DFT results

K4PbCTe in R3m by GGA-PBE => ΔEf 0.0 eV per atom
CuMnSb in I-4m2 by MACE-MPA-0 (machine-learned potential) => ΔEf 0.1 eV per atom
ZnIn6GeN8 in P3m1 by DFT-LDA (remark: doubtful: it includes the strain energy of another functional's geometry) => ΔEf -0.2 eV per atom
Cs2LiAlH6 in Fm-3m by GGA-PBEsol => ΔEf -0.3 eV per atom
Li4In2GaAs in R-3m by AM05 => ΔEf -0.3 eV per atom
Au2AgInSn4 in P2/m by DFT-LDA (remark: doubtful: it includes the strain energy of another functional's geometry) => ΔEf -0.1 eV per atom
In6AsSb5 in Cm by PBE+D3 => ΔEf -0.1 eV per atom
Hf5TiC2N4 in P-3m1 by r²SCAN (remark: doubtful: it includes the strain energy of another functional's geometry) => ΔEf -1.6 eV per atom
CdMg2O3 in P3m1 by GGA-PBEsol => ΔEf -2.1 eV per atom
Pt4S2SeTe5 in P3m1 by SevenNet-0 (machine-learned potential) (remark: doubtful: it includes the strain energy of another functional's geometry) => ΔEf -0.3 eV per atom
Pt3TeSSe4 in Cm by GGA-PBEsol => ΔEf -0.4 eV per atom
WS3 in P-42_1m by GGA-PBEsol => ΔEf 0.0 eV per atom